Simulation summary

olivine MgLiPO4, p-type transport by r2SCAN with spin–orbit coupling → Seebeck coefficient at 900 K (doping 1e+18 per cm³) 812 μV/K, Seebeck coefficient at 900 K (doping 1e+19 per cm³) 613 μV/K, Seebeck coefficient at 900 K (doping 1e+20 per cm³) 416 μV/K, Seebeck coefficient at 900 K (doping 1e+21 per cm³) 223 μV/K
Ba2YNbO6 [I4/m], electrons by HSE06 with spin–orbit coupling → Seebeck coefficient at 900 K (doping 1e+18 per cm³) -770 μV/K, Seebeck coefficient at 900 K (doping 1e+19 per cm³) -571 μV/K, Seebeck coefficient at 900 K (doping 1e+20 per cm³) -373 μV/K, Seebeck coefficient at 900 K (doping 1e+21 per cm³) -178 μV/K
NbAs [I41md], holes by HSE06 with spin–orbit coupling → Seebeck coefficient at 900 K (doping 1e+18 per cm³) -4 μV/K, Seebeck coefficient at 900 K (doping 1e+19 per cm³) -1 μV/K, Seebeck coefficient at 900 K (doping 1e+20 per cm³) 22 μV/K, Seebeck coefficient at 900 K (doping 1e+21 per cm³) 70 μV/K
monoclinic Zn2CaF6 [C2/m, No. 12], p-type transport by r2SCAN with spin–orbit coupling → Seebeck coefficient at 900 K (doping 1e+18 per cm³) 865 μV/K, Seebeck coefficient at 900 K (doping 1e+19 per cm³) 667 μV/K, Seebeck coefficient at 900 K (doping 1e+20 per cm³) 469 μV/K, Seebeck coefficient at 900 K (doping 1e+21 per cm³) 271 μV/K
wolframite-type TaGaO4, p-type transport by HSE06 with spin–orbit coupling → Seebeck coefficient at 900 K (doping 1e+18 per cm³) 878 μV/K, Seebeck coefficient at 900 K (doping 1e+19 per cm³) 680 μV/K, Seebeck coefficient at 900 K (doping 1e+20 per cm³) 482 μV/K, Seebeck coefficient at 900 K (doping 1e+21 per cm³) 285 μV/K
Cu2WS4 [P-42m], holes by HSE06 with spin–orbit coupling → Seebeck coefficient at 900 K (doping 1e+18 per cm³) 761 μV/K, Seebeck coefficient at 900 K (doping 1e+19 per cm³) 563 μV/K, Seebeck coefficient at 900 K (doping 1e+20 per cm³) 366 μV/K, Seebeck coefficient at 900 K (doping 1e+21 per cm³) 179 μV/K
triclinic SrPF7 [P-1, No. 2], conduction-band electrons by HSE06 with spin–orbit coupling → Seebeck coefficient at 900 K (doping 1e+18 per cm³) -569 μV/K, Seebeck coefficient at 900 K (doping 1e+19 per cm³) -372 μV/K, Seebeck coefficient at 900 K (doping 1e+20 per cm³) -185 μV/K
CaSO4·2H2O [C2/c], electrons by r2SCAN with spin–orbit coupling → Seebeck coefficient at 900 K (doping 1e+18 per cm³) -559 μV/K, Seebeck coefficient at 900 K (doping 1e+19 per cm³) -362 μV/K, Seebeck coefficient at 900 K (doping 1e+20 per cm³) -176 μV/K
triclinic La2SiO4CN2 [P-1, No. 2], conduction-band electrons by r2SCAN with spin–orbit coupling (remark: The electrons are so heavy that they may hop rather than move in bands, which the calculation assumes) → Seebeck coefficient at 900 K (doping 1e+18 per cm³) -854 μV/K, Seebeck coefficient at 900 K (doping 1e+19 per cm³) -656 μV/K, Seebeck coefficient at 900 K (doping 1e+20 per cm³) -457 μV/K, Seebeck coefficient at 900 K (doping 1e+21 per cm³) -258 μV/K
monoclinic CoLaC2 [Cc, No. 9], conduction-band electrons by r2SCAN with spin–orbit coupling (remark: The undoped crystal's own electrons and holes change the coefficient by 10 μV/K or more up to 10²⁰ per cm³ at 300 K, up to 10²¹ at 600 K and up to 10²¹ at 900 K, and the second set's often at heavier doping and lower temperature too. Those values hang on the gap, and on giving electrons and holes the same relaxation time. r2SCAN usually makes a gap too narrow. HSE06 gives these bands a gap of 0.31 eV) → Seebeck coefficient at 900 K (doping 1e+18 per cm³) -33 μV/K, Seebeck coefficient at 900 K (doping 1e+19 per cm³) -34 μV/K, Seebeck coefficient at 900 K (doping 1e+20 per cm³) -46 μV/K, Seebeck coefficient at 900 K (doping 1e+21 per cm³) -110 μV/K
monoclinic TiSrGe2O7 [C2, No. 5], p-type transport by HSE06 with spin–orbit coupling → Seebeck coefficient at 900 K (doping 1e+18 per cm³) 826 μV/K, Seebeck coefficient at 900 K (doping 1e+19 per cm³) 628 μV/K, Seebeck coefficient at 900 K (doping 1e+20 per cm³) 430 μV/K, Seebeck coefficient at 900 K (doping 1e+21 per cm³) 236 μV/K
orthorhombic Bi2SiO5 [Cmc21, No. 36], p-type transport by r2SCAN with spin–orbit coupling → Seebeck coefficient at 900 K (doping 1e+18 per cm³) 754 μV/K, Seebeck coefficient at 900 K (doping 1e+19 per cm³) 556 μV/K, Seebeck coefficient at 900 K (doping 1e+20 per cm³) 359 μV/K, Seebeck coefficient at 900 K (doping 1e+21 per cm³) 176 μV/K